Calculated properties

## Au1 Mn1 Pt6 (Fm-3m)
AM05+SOC results
remark: not the ground state; doubtful
density of states within about 0.2 eV of the Fermi level: 1.068 states/eV per atom